{"compound": "intermetallic BaMgAu", "space_group": "P4/nmm", "method": "PBEsol", "bulk modulus [GPa]": 26}
{"compound": "intermetallic NbRuIrCo", "space_group": "Pmmm", "method": "PET-OMat-S (machine-learned potential)", "lowest optical phonon at the zone centre (negative if imaginary) [cm⁻¹]": 132.9}